{"formula": "bare Pt(111)", "case": "one impact of a neutral 6.8 eV Xe atom, incident at 45° from the normal, on a line that passes 1.84 Å from Pt at the top and 1.91 Å from Pt at the top, slab at 0 K, depths below the host's highest atom, negative above it", "xc": "r²SCAN molecular dynamics", "remark": "one trajectory, not a mean", "total kinetic energy of the slab atoms after 113 fs [eV]": 0.31, "total kinetic energy of the slab atoms after 134.2 fs [eV]": 0.98, "total kinetic energy of the slab atoms after 189.1 fs [eV]": 1.11, "total kinetic energy of the slab atoms after 242.4 fs [eV]": 0.85, "total kinetic energy of the slab atoms after 295.2 fs [eV]": 0.89, "total kinetic energy of the slab atoms after 348.2 fs [eV]": 1.42}